Calculated properties

According to r2SCAN+rVV10, amorphous Ta71Si24Ga5 oxide (remark: a learned potential made the glass; this method failed its lab check; its conductivities tend to be low) has a κAF at 600 K of 0.727 W/(m·K).
According to r2SCAN+rVV10, a-Ti-La-O (cation ratio Ti:La = 66:34) (remark: a learned potential made the glass; this method failed its lab check; its conductivities tend to be low) has a κAF at 600 K of 1.05 W/(m·K).
According to r2SCAN+rVV10, amorphous Zn69In20Ga6Si5 oxide (remark: a learned potential made the glass; this method failed its lab check; its conductivities tend to be low) has a κAF at 600 K of 0.816 W/(m·K).
At the r2SCAN+rVV10 level, a-Ti-Nb-La-O (cation ratio Ti:Nb:La = 50:32:18) (remark: a learned potential made the glass; this method failed its lab check; its conductivities tend to be low) shows a κAF at 100 K of 0.431 W/(m·K), a κAF at 150 K of 0.606 W/(m·K), a κAF at 200 K of 0.732 W/(m·K), a κAF at 250 K of 0.823 W/(m·K), a κAF at 400 K of 0.972 W/(m·K) and a κAF at 500 K of 1.02 W/(m·K).